Q: What does DFT (PBEsol) give for Sc₂BiSb (scandium bismuth antimonide) (space group P3m1) (P3m1 ordering, 12% unlike pairs)?
A: The volume is 25.6 Å³ per atom.

Task: estimate the SevenNet-l3i5 (machine-learned potential) result for the Pt-Ni compound PtNi₁₅ (space group P-6m2).
Answer: shear modulus (Hill average) 74.00 GPa, Young's modulus (Hill average) 199.4 GPa, elastic constant C11 324.2 GPa, elastic constant C12 175.3 GPa, elastic constant C13 147.5 GPa and elastic constant C33 371.6 GPa